Computed values

Task: estimate the TPSS result for Sc substituting for Ca in CaLaCd2 [Fm-3m] (25% Sc).
Answer: density of states within about 0.4 eV of the Fermi level 0.803 states/eV per atom

Task: estimate the rVV10 result for a neutral I antisite on the Te site in orthorhombic CoTeI [Pmmn, orthorhombic] (supercell size: 24 atoms).
Answer: density of states within about 0.4 eV of the Fermi level 0.606 states/eV per atom, spin polarisation near the Fermi level -4.45 %, net spin moment of the cell 1.455 μB and largest spin moment on one atom 0.328 μB